## Ti2MoAl3 [Cmmm]
r2SCAN results
energy of formation: -0.39 eV/atom

## GeH4 [Pmma]
mTASK results
remark: doubtful
refractive index at 589 nm: 0.214

## monoclinic C6H6S6 [P21/c], +2.4% [010] uniaxial strain, lateral dimensions fixed
HSE06+D3 results
remark: doubtful: a control may not isolate what it is meant to, or may not be quite as described
mean electron mass: 1.57 m_e

## monoclinic nickel vanadium oxide (NiVO4) [C2/m], +3% [010] uniaxial strain, lateral dimensions fixed
HSE06 results
largest spin moment on one atom: 0.961 μB

## orthorhombic Ni-Pt-Mn compound Ni2PtMn [Pmmm]
PBEsol results
net moment: 0.00 μB/atom

## rhombohedral magnesium lead manganese telluride (MgPbMn2Te4) [R3m], keeping the MgHgMn2Te4 lattice
PBEsol results
density of states within about 0.2 eV of the Fermi level: 0.346 states/eV per atom
spin polarisation near the Fermi level: -39.59 %
largest spin moment on one atom: 4.320 μB

## monoclinic Hf2VSSe5 [Cm]
HSE06+D3(BJ) results
net moment: 0.17 μB/atom

## cubic Hf-Cr-Ru-Al compound HfCrRuAl [F-43m], parallel (FM) spin order
r2SCAN results
net moment: 0.75 μB/atom

## trigonal ordered HfS0.2SeTe0.8 [P3m1]
rev-vdW-DF2 results
energy of formation: -1.16 eV/atom

## cubic Y-Au-Mg compound Y2AuMg [Fm-3m], -1% isotropic strain within the (111) plane
LDA results
density of states within about 0.2 eV of the Fermi level: 0.886 states/eV per atom
mean Fermi velocity: 3.223 10⁵ m/s

## monoclinic Co-Ni-Pt-Cu compound Co4NiPt4Cu [Cm], under 6 GPa pressure
PBEsol results
density of states within about 0.2 eV of the Fermi level: 1.002 states/eV per atom
spin polarisation near the Fermi level: -56.83 %
largest spin moment on one atom: 1.888 μB

## cubic KPN2 [Fd-3m]
r2SCAN results
mean electron mass: 0.48 m_e